amorphous HfO2 on amorphous InGa3Zn2O8, Ga atom (bonded to 3 O at 1.81 to 1.91 Å and 1 Ga at 2.44 Å; 2.2 Å from the defect's centre; 6.6 Å into the amorphous InGa3Zn2O8 from the other interface) at an O vacancy with added 2 H (charge +2; 5.9 Å into the amorphous InGa3Zn2O8 from the interface) in a stack
functional: DFT-HSE06
remark: one small model of the interface; includes a wider rearrangement of the stack; atoms move off their sites; the passivant doesn't stay bonded at the defect
intrinsic-atomic-orbital (IAO) charge of Ga (ground state): 0.71 e